{"compound": "Sn4PbZnSe6", "space_group": "C2/m", "method": "DFT (r2SCAN)", "ρ [g/cm³]": 6.332, "mean NN distance [Å]": 2.780, "lattice parameter a [Å]": 7.386, "b [Å]": 12.36, "cell parameter along the c axis [Å]": 7.411, "angle between the a and c axes of the conventional cell [deg]": 108.8}
{"compound": "CdPb₃S₄", "space_group": "Pmm2", "method": "DFT (r2SCAN)", "cell volume per atom [Å3/atom]": 25.6}
{"compound": "cotunnite HfO₂", "space_group": "Pnma", "system": "biaxially strained by +3% in the (001) plane", "method": "DFT-PBEsol", "energy difference ΔE with respect to the unstrained lattice [meV atom⁻¹]": 21.85, "mean in-plane stress σ∥ (positive = tensile) [GPa]": 11.54}
{"compound": "ZrNbV2N4", "space_group": "P4/mmm", "method": "DFT-PBEsol", "net spin moment [μB per atom]": 0.12}
{"compound": "B1 CaO", "system": "biaxially strained by -3.6% in the (110) plane", "observed": "unstrained CaO (NaCl structure, Fm-3m): smallest direct gap = 6.88 eV (2 K, at X)", "method": "GLLB-SC", "calculated direct band gap [eV]": 7.340}
{"compound": "Pd₅YSe", "space_group": "P4/mmm", "method": "PET-OMAD-S (machine-learned potential)", "cell volume per atom [Å3/atom]": 16.8}
{"compound": "CuCs₂H₄", "space_group": "I4/mmm", "method": "SevenNet-0 (machine-learned potential)", "remark": "doubtful: it relaxed to a cell whose proportions differ from the given one's by over 8%", "cell volume per atom [Å3/atom]": 25.1}
{"compound": "ScNaS₂", "space_group": "R-3m", "system": "+3% [11-20] uniaxial strain, lateral dimensions fixed", "method": "DFT-PBEsol", "mean NN distance [Å]": 2.641, "shortest bond length from Na to its first coordination sphere [Å]": 2.844, "longest Na bond length in the first coordination shell [Å]": 2.888}